- monoclinic Co2P2O7 (cobalt(II) pyrophosphate) (No. 14), (011) slab: r2SCAN+U+rVV10 (remark: perhaps lowered by a distortion) surface formation energy 0.88 J m-2
- BaAg2Te2 (Pnma): DFT-r2SCAN V/N 30.4 Å^3/atom
- tetragonal ordered Hg0.75Zn0.25Te (No. 121): the study of doping limits (r2SCAN, against HSE06's band edges) n-type pinning energy below the CBM -0.50 eV, p-type doping limit above the VBM -0.38 eV
- monoclinic Zr5N6 (No. 12), (10-1) slab: DFT-r2SCAN WF 2.59 eV
- Heusler CuAuZn2, (110) slab: DFT-r2SCAN (remark: on (110), O next to Cu and Zn, H to Au) r2SCAN E_act for H2O_ads dissociation 0.99 eV, dissociative adsorption barrier of gas-phase H2O (r2SCAN) 0.62 eV, H2O dissociation TS energy (r2SCAN) 0.619 eV
- orthorhombic Sr2Zn2Al (No. 71): DFT-r2SCAN B_0 34 GPa
- Mg2CdZn2S5 (I-4m2): DD-RSH-CAM with spin-orbit coupling computed electronic band gap 4.17 eV
- orthorhombic BiSc4Se3 (No. 47): r2SCAN+rVV10 rigidity modulus 45 GPa, modulus of elasticity 113 GPa
- rhombohedral SrSn2P2 (No. 166): DFT-r2SCAN ρ 4.90 g/cm^3, ΔE vs. competing phases -11 meV per atom, E_coh per atom 3.61 eV/atom
- tetragonal Cd5OS4 (No. 119): G₀W₀@r2SCAN computed G0W0 band gap 1.93 eV
- orthorhombic Zr3PbC (No. 63), (021) slab: r2SCAN+rVV10 surface formation energy 1.94 J m-2
- orthorhombic Cs2MgTe2 (No. 72): DFT-HSE06 computed smallest direct gap 3.38 eV
- In12RhV3O28 (P1): DFT-HSE06 computed electronic band gap 1.33 eV
- tetragonal NiZnGa (No. 131): r2SCAN+rVV10 magnetization M 0.00 Bohr magnetons per atom
- rhombohedral Hf5Al2C3 (No. 166), N interstitial defect: DFT-r2SCAN binding energy E_b of one inserted N atom 1.86 eV, V(host + one N atom) − V(host) 0.9 Å^3, N-induced change in net cell magnetic moment (one atom added) 0.00 Bohr magnetons
- GdB2O4(OH) (P21/c): DFT-r2SCAN magnetization M 0.00 Bohr magnetons per atom
- rhombohedral Y3InO6 (No. 148): PBE0 magnetization M 0.00 Bohr magnetons per atom
- triclinic Pt(CH5N)2(C5H6ON3)2·4H2O (No. 2), Ir-for-Pt substitution: r2SCAN+rVV10, against HSE06's band edges deepest defect energy level (above the VBM or below the CBM, whichever is closer) 1.27 eV, donor level below the CBM 3.36 eV, acceptor CTL w.r.t. VBM 2.34 eV
- Pt17BO36 (P-3m1): optB86b-vdW ρ 10.36 g/cm^3, ΔE vs. competing phases 126 meV per atom, electronic DOS g(E_F) 0.27 per eV per atom
- MnFe2Sn3 (Cmmm): DFT-r2SCAN B_0 67 GPa
- Bi3Te2S2 (R-3m): r2SCAN+rVV10 formation enthalpy -0.27 eV/atom
- Y5Ge3C (P63/mcm): r2SCAN+rVV10 magnetization M 0.00 Bohr magnetons per atom
- Nb3SiN (Cmcm): DFT-r2SCAN formation energy E_f of the most favorable swap defect between two different elements 5.22 eV
- rhombohedral Zr5C3As2 (No. 166): DFT-r2SCAN ρ 6.76 g/cm^3, ΔE vs. competing phases 16 meV per atom, E_coh per atom 6.82 eV/atom, electronic DOS g(E_F) 0.39 per eV per atom
- tetragonal CeCoIn5 (No. 123): DFT-r2SCAN magnetization M 0.00 Bohr magnetons per atom
- orthorhombic Dy2SbSe (No. 59), (102) slab: DFT-r2SCAN surface formation energy 0.55 J m-2
- orthorhombic La2Ga2Ge (No. 63): DFT-r2SCAN ρ 6.50 g/cm^3, ΔE vs. competing phases 10 meV per atom, E_coh per atom 4.35 eV/atom, electronic DOS g(E_F) 0.39 per eV per atom
- triclinic MnGa3(NO2)4(NO3)16 (No. 1): r2SCAN+rVV10 V/N 12.2 Å^3/atom
- cubic Zr4Rh2O (No. 227), (111) slab: DFT-r2SCAN surface formation energy 1.90 J m-2
- Mn2VAl (Fm-3m): DFT-r2SCAN magnetization M 1.05 Bohr magnetons per atom; vs measured: saturation moment per atom = 0.5 μB (L2_1 Heusler)
- orthorhombic Mn2FePb3 (No. 65): DFT-r2SCAN magnetization M 1.66 Bohr magnetons per atom
- orthorhombic Zr3AlC (No. 63): DFT-r2SCAN elongation of the Wulff shape 1.07, flatness of the equilibrium crystal habit 1.12, relative area of the most exposed facet family in the Wulff construction 27.6 %, area-weighted mean surface energy from the Wulff construction 1.96 J m-2, formation energy ΔE_f for a 5 nm crystallite -0.397 eV/atom, Wulff crystal sphericity 0.94